DFT results

With DFT (r2SCAN), we obtain for the scandium hafnium silicide ScHfSi (No. 26) a density of 7.16 g/cm³, an energy above competing phases of 121 meV/atom, a cohesive energy of 5.65 eV/atom and a states at Fermi level of 0.74 per eV per atom.
Calculations on Pr4Mn8GeSi3C4 (Pmm2) (species: O2) with DFT (r2SCAN) yield an energy given off on taking up O2 of 10.62 eV per molecule and a mass that the first step takes up as O2 of 1.3 %.
Calculations on the potassium copper oxide K₂Cu₃O₄ (No. 12) with r2SCANh yield a net moment of 0.00 μB per atom.
With derived from r2SCAN and from diffusion Monte Carlo on cohesion (with LDA's fixed nodes), we obtain for kyanite (Al₂SiO₅) a cohesive energy per volume by diffusion Monte Carlo of 0.703 eV/Å³.
With DFT (r2SCAN), we obtain for the lithium manganese carbide LiMnC (No. 57) a bulk modulus of 91 GPa.
Calculations on Ra8C3P3 (R-3m) with DFT (r2SCAN) yield a density of 4.81 g/cm³ and a cohesive energy of 3.70 eV/atom.
With PET-MAD, harmonic, on a structure that the potential relaxed and DFT didn't, we obtain for RhAuGe₂S₆ (No. 7) a lowest optical phonon at Γ (negative if imaginary) by a learned potential of 13 cm⁻¹, a highest phonon at Γ without the LO shift by a learned potential of 445 cm⁻¹, a lowest phonon among the waves that double the cell (negative if imaginary) by a learned potential of 5 cm⁻¹, a most imaginary phonon (negative, or 0 if there is none) by a learned potential of 0 cm⁻¹, a top of the phonon spectrum by a learned potential of 445 cm⁻¹ and a mean phonon frequency by a learned potential of 229 cm⁻¹.
Calculations on AlCrO2 (R-3m) with hybrid DFT (HSE06) yield a largest atomic moment of 3.02 μB and a magnetisation of 0.00 T.